{"formula": "O dangling bond (backed by one Hf) near the interface of amorphous HfO₂ on monolayer WSe₂", "case": "1.3 angstroms inside the HfO₂ (amorphous) from interface 1", "xc": "TASK", "remark": "one site in one model; one charge is only metastable; the same calculation in HSE06 missed its lab check", "E_t − E_V (+1/-1, ML WSe₂) [eV]": -0.11, "E_t − E_V (0/-1, ML WSe₂) [eV]": -0.43}